Li₆NIBr₂ [C2/m] by r2SCAN meta-GGA -> formation enthalpy -1.16 eV atom⁻¹
InSn₂Sb₃ [I4/mmm] by r2SCAN+rVV10 -> bare Drude plasma energy 7.44 eV, lowest principal unscreened plasma frequency 7.17 eV, lowest plasmon energy 14.31 eV, localised surface plasmon Q factor (−ε_1/ε_2) for 633 nm light 1.0, solar absorptance of an opaque sample 19 %, visible transmittance T_vis at a film thickness of 10 nm 13 %